Simulation summary

formula; space group; system; method; remark; result; lab value
MoSn2; P6_222, hexagonal; (0001)-oriented surface, 4.9-Å-thick slab; SCAN; doubtful: it includes the strain energy of another functional's geometry; surface energy 1.18 J/m²; -
B20 NiSi; -; (001)-oriented surface, 6.8-Å-thick slab; r²SCAN; doubtful: it includes the strain energy of another functional's geometry; surface energy 1.03 J/m²; -
beta-RuP4; -; (001)-oriented surface, 11.7-Å-thick slab; GGA-PBE; -; theoretical band gap 0.25 eV; bulk RuP4 (h, triclinic, P-1): band gap 0.64 eV (powder, 400 to 550 K, thermal gap, twice the resistivity activation energy, resistivity vs temperature)
CdHgSeTe; R3m, rhombohedral; (11-20)-oriented surface, 8.9-Å-thick slab; GGA-PBEsol; -; ionization potential 5.28 eV; -
Mg2ZnO3; C2/m; -; GGA-PBE; -; shortest distance between two atoms 2.110 Å; -
CaF2-type NiSi2; -; neutral nickel vacancy, 24-atom simulation cell, Si-rich chemical potentials; GGA-PBE; -; formation energy 1.29 eV; -
wurtzite MgO; P6_3mc, hexagonal; (10-10)-oriented surface, 5.7-Å-thick slab; r²SCAN; doubtful: it includes the strain energy of another functional's geometry; surface energy 1.45 J/m²; MgO (Fm-3m): surface energy 1.2 J/m² (298 K)
PbSb2Te4; R-3m, rhombohedral; two-dimensional crystal, layer count 2; r²SCAN; -; ionization potential 4.82 eV; -
In5P2As3; R3m; (11-20) surface, 6.4 Å film; GGA-PBEsol; -; "mean distance to the nearest neighbour 2.580 Å; distance between the film's outermost nuclei 4.851 Å; shortest distance between two atoms 2.512 Å"; -
alpha-WO3; P4/nmm, tetragonal; neutral oxygen vacancy (next to 2 W), 32-atom supercell; GGA-PBE; -; "mean outward shift of the defect site's first shell of neighbours 0.209 Å; largest shift of a host atom 0.422 Å"; -
CsRb3O4; C2, monoclinic; -; GGA-PBEsol; -; mean electron effective mass 0.62 electron masses; -
GaAlO3; Cm; neutral Ga vacancy (6-fold site), 30-atom cell; GGA-PBEsol; -; "mean outward shift of the defect site's first shell of neighbours 0.191 Å; largest shift of a host atom 0.401 Å"; -
1T'-MoTe2; -; two-dimensional crystal, 1L nanosheet; PBE+D3(BJ); -; cleavage energy 0.58 J/m²; -
Li2HfF6; P-31m, trigonal; (11-20)-oriented surface, 10.1-Å-thick slab; GGA-PBE; -; ionization potential 7.61 eV; -
CoAl2; I4/mmm, tetragonal; (001)-oriented surface, 4.1-Å-thick slab; WC; doubtful: it includes the strain energy of another functional's geometry; surface energy 1.65 J/m²; -
Ti3Co2PtGeSi2; Amm2, orthorhombic; -; GGA-PBEsol; -; formation energy -0.84 eV per atom; -
rhombohedral Bi2Te3; -; -; r2SCAN+D3(BJ); -; mean electron effective mass 0.12 electron masses; electron mass 0.58 m_e (tetradymite, density-of-states)
Mo2Se3Te; Cm, monoclinic; two-dimensional crystal, layer count 2; LDA; doubtful; ionization potential 4.68 eV; -
Ni2MnFe; P4/mmm, tetragonal; -; PET-OMat-S (machine-learned potential); -; bulk modulus 84 GPa; -
WGeSi; I4mm, tetragonal; (100)-oriented surface, 8.1-Å-thick slab; GGA-PBEsol; -; "mean distance to the nearest neighbour 2.577 Å; distance between the film's outermost nuclei 6.682 Å; shortest distance between two atoms 2.505 Å"; -
Te8Se; C2, monoclinic; (100)-oriented surface, 14.8-Å-thick slab; GGA-PBEsol; -; surface energy 0.21 J/m²; -
chalcopyrite InGaP2; -; (110)-oriented surface, 6.0-Å-thick slab; HSE06@PBE; -; theoretical smallest direct gap 1.432 eV; bulk Ga0.5In0.5P (alloy, F-43m): band gap 1.9 eV (298 K, direct, disordered, lattice-matched to GaAs, spectroscopic ellipsometry)
PtPd3SiGe3; Pm; neutral Ge interstitial, 32-atom cell; GGA-PBE; -; density of states within about 0.4 eV of the Fermi level 0.310 states/eV per atom; -
GaAl5; C2/m, monoclinic; (100)-oriented surface, 18.1-Å-thick slab; GGA-PBEsol; -; surface energy 1.08 J/m²; -
ZrTaN2; P-6m2; -; GGA-PBEsol; -; density of states within about 0.4 eV of the Fermi level 0.360 states/eV per atom; -
zinc-blende GaBi; -; neutral gallium antisite on the bismuth site, 32-atom supercell; r²SCAN; doubtful; density of states within about 0.4 eV of the Fermi level 0.197 states/eV per atom; -
FeAlGaF9; P3m1, trigonal; -; HSE03; doubtful: the step to a band edge, which was taken from another method's bands, may not hold here; theoretical band gap 4.96 eV; -
HfO2; Pca21; neutral O interstitial, 24-atom cell; r²SCAN; -; "theoretical widest gap near the Fermi level 4.122 eV; theoretical gap between filled and empty levels 4.122 eV"; undoped HfO2 (monoclinic, P21/c): band gap 6.0 eV (approximate)
Pb2TiNbO6; P4/mmm, tetragonal; neutral interstitial oxygen, 30-atom cell, μi = μi(pure element); SevenNet-0 (machine-learned potential); -; formation energy -2.04 eV; -
MgCd4SSe4; Imm2, orthorhombic; -; PBE+D3; -; mean electron effective mass 0.11 electron masses; -
3R-CuInO2; -; (11-20)-oriented surface, 10.1-Å-thick slab; GGA-PBE; -; surface energy 0.82 J/m²; -
Pd; -; thin (111)-oriented layer, thickness ~11 Å, Ni replacing the outermost Pd atoms; GGA-PBEsol; -; "density of states within about 0.2 eV of the Fermi level 1.892 states/eV per atom; spin polarisation near the Fermi level -71.32 %; largest spin moment on one atom 0.894 μB"; -